Calculated properties

crystal; symmetry; method; valence band maximum below the vacuum level [eV]
(01-12)-oriented delafossite AlAgO2 surface; R-3m, no. 166; r2SCAN; 5.3
(1 1 2)-oriented MnZnS2 surface; P-4m2, no. 115; r2SCAN; 6.1